Simulation summary

compound, symmetry, case, functional, mean tensile surface stress (τ_11 + τ_22)/2 [N/m]
ScAu3, Pmmn, "(001) surface, ending in 2 Au over ScAu", r²SCAN, 1.7
UCuRbS3, "Cmcm, #63", "(100) slab, UCuRbS3 termination above UCuRbS3", r²SCAN, 0.1